1. orthorhombic GeS2Se2Si in Imma: SCAN (remark: doubtful: it includes the strain energy of another functional's geometry) enthalpy of mixing ΔH_mix from the Cmmm end members SiSSe and GeSSe -0.014 meV/atom